Simulation summary

rVV10 predicts that Sb at the Ge position (Sb<sub>Ge</sub>) in orthorhombic GeS (1 out of 16) (remark: doubtful) has an energy of substitution of 0.94 eV. DFT-HSE06 gives CsRb3Se12 in P1 an average distance from Rb to its 11 nearest neighbors of 3.863 angstrom. DFT-r2SCAN gives a neutral Ga vacancy (site 1 of 7) in Ga7BAs4Sb4 in P1 (32-atom cell) a calculated gap between the highest occupied and lowest unoccupied levels of 0.000 eV. DFT-r2SCAN predicts that rhombohedral SrAu<sub>4</sub>CuGa<sub>2</sub>(10-10) in R-3m (5.1 Å slab) (remark: doubtful) has a density of states within about 0.2 eV of the Fermi energy of 0.410 states/eV per atom. DFT-HSE06 gives the (100) surface of Pd5Au4Ag2 in P-1 (14.3 Å film) a calculated VBM–CBM gap of 0.00 eV. DFT-PBEsol gives a neutral Si interstitial in ZrNi5Si in P4/mmm (28-atom cell) a density of states within about 0.4 eV of the Fermi energy of 0.452 states/eV per atom. DFT-r2SCAN gives neutral antisite Pd on the Ag sublattice (Pd<sub>Ag</sub>) in triclinic PdAg<sub>2</sub>GaF<sub>6</sub> in P-1 (30-site supercell) (remark: doubtful: the average over energy may be far from the value at the Fermi level itself, and can even change the other way) a density of states within about 0.4 eV of the Fermi energy of 0.382 states/eV per atom. r2SCAN+D3(BJ) gives tetragonal Pd<sub>4</sub>Au<sub>3</sub>Al(100) in I4/mmm (8.2 Å slab) a work function Φ of 4.97 eV.